First-principles data

formula & space group & case & functional & energy relative to the unstrained structure [meV/atom] & avg. in-plane stress (+ = tension) [GPa] \\
\hline
Ba3ZrTi2O9 & P4mm, tetragonal & +0.75% (001) biaxial strain & PET-OMAD-S (machine-learned potential) & 1.257 & 2.020 \\